{"formula": "cubic Mg3Zn3P4", "sg": "P-43m, cubic", "xc": "DFT (LDA)", "mean electron mass [electron masses]": 0.55}